First-principles data

Calculations on the reaction Zr* + 4 F* + 3 Sn(acac)2(g) → Zr vacancy + ZrF(acac)3(g) + 3 SnF(acac)(g) at a top Zr atom (originally bonded to 6 F; already out on the surface, 6.4 Å from its lattice site) on F-terminated m-ZrO₂(1̄11) (18.0 F nm⁻²) (rebuilt surface structure, A_cell = 1.33 nm²) with RPBE//r2SCAN+rVV10 (remark: r2SCAN+rVV10 missed its lab check on which materials etch; the surface has many rebuilt forms, and lower ones may exist; the surface is metastable, as it has a lower form) yield an overall reaction energy per atom removed of 0.26 eV.